GaIn2NSb2 (P3m1, no. 156) by MACE-MPA-0 (machine-learned potential) -> minimum optical phonon frequency ω_min at the Γ point (imaginary modes negative) 31.54 cm-1
AlLaMgNi (Cmc21, no. 36) by GGA-PBEsol -> minimum optical phonon frequency ω_min at the Γ point (imaginary modes negative) 87.09 cm-1
BaNi2Ga2 (I4/mmm) by PET-OMat-S (machine-learned potential) -> minimum optical phonon frequency ω_min at the Γ point (imaginary modes negative) 102.3 cm-1
Ge2MnSc2 (P4/mbm, no. 127) by GGA-PBEsol (remark: not the ground state) -> minimum optical phonon frequency ω_min at the Γ point (imaginary modes negative) 101.4 cm-1
La2MgP2 (P4/mbm, no. 127) by SevenNet-l3i5 (machine-learned potential) -> minimum optical phonon frequency ω_min at the Γ point (imaginary modes negative) 57.40 cm-1
CoNi3 (R-3m, no. 166) by GGA-PBEsol -> minimum optical phonon frequency ω_min at the Γ point (imaginary modes negative) 111.8 cm-1
O4RuTa (I41md, no. 109) by GGA-PBEsol (remark: doubtful) -> minimum optical phonon frequency ω_min at the Γ point (imaginary modes negative) 129.0 cm-1
Au5Ta (C2/m, no. 12) by GGA-PBEsol -> minimum optical phonon frequency ω_min at the Γ point (imaginary modes negative) 41.57 cm-1